Calculated properties

[r²SCAN] Au5Cu4Ge in P4/mmm, (110) surface, 8.8 Å film (remark: doubtful): density of states within about 0.2 eV of the Fermi energy = 0.332 states/eV per atom
[r²SCAN] ZrTiC2(11-20) surface in R-3m, #166, 6.4 Å film: work function φ = 3.33 eV
[r2SCAN-L] Hf5NbRu6 in Immm: density of states within about 0.4 eV of the Fermi energy = 0.533 states/eV per atom
[MGGAC] AgLiCdSiSe2S2 in P1, #1 (remark: doubtful): hole effective mass (harmonic mean over directions) = 1.138 m₀
[r2SCAN+D3(BJ)-ATM+SOC] Zr4Ti7VMo4 in I4/mmm, #139, middle pair (remark: doubtful: it includes the strain energy of another functional's geometry): E(pair) − E(isolated defects) = 0.009 eV
[HSE] Ti2NbRu6Al3 in C2/m, neutral Ru vacancy (next to 4 Al, 2 Nb and 2 Ti), 24-atom cell: density of states within about 0.4 eV of the Fermi energy = 0.420 states/eV per atom
[HSE] Ti2CO in I41/amd, (110) surface, 4.5 Å film (remark: doubtful: it includes the strain energy of another functional's geometry): surface energy per unit area = 2.96 J/m^2
[MACE-MPA-0 (machine-learned potential)] Hf5Mn4Ga in P4/mmm, #123: polycrystalline shear modulus in the Voigt-Reuss-Hill approximation = 63.90 GPa, Hill-averaged Young's modulus = 164.3 GPa, elastic stiffness constant C11 = 221.5 GPa, elastic stiffness constant C12 = 67.03 GPa, elastic stiffness constant C13 = 98.47 GPa, elastic stiffness constant C33 = 180.7 GPa